| formula | symmetry | system | functional | remark | result |
|---|---|---|---|---|---|
| Si₅C₃Ge₂ | I4̄m2 | (001) in-plane biaxial strain of -0.8% | SevenNet-l3i5 (machine-learned potential) | doubtful: it relaxed to a cell whose proportions differ from the given one's by over 8% | V/N 14.2 Å³ per atom |
| ordered Mg₀.₇₅Zn₀.₂₅O | P6̄m2 | - | PBE | - | length of lattice vector a 3.515 Å; cell parameter along the c axis 8.567 Å; ρ 3.664 g/cm^3; average distance from each atom to its closest neighbor 2.030 Å |